{"formula": "trigonal Hg₃(BF₄)AsS", "sg": "No. 156", "xc": "r2SCAN+rVV10", "magnetic moment [Bohr magnetons per atom]": 0.00}
{"formula": "orthorhombic LiFeO₂ (lithium iron dioxide)", "sg": "No. 33", "xc": "HSE06", "magnetic moment [Bohr magnetons per atom]": 0.00}
{"formula": "tetragonal CsSrRu₄As₄", "sg": "No. 129", "xc": "r2SCAN", "magnetic moment [Bohr magnetons per atom]": 0.00}
{"formula": "orthorhombic Zn₂PtO₄", "sg": "No. 35", "xc": "HSE06", "magnetic moment [Bohr magnetons per atom]": 0.00}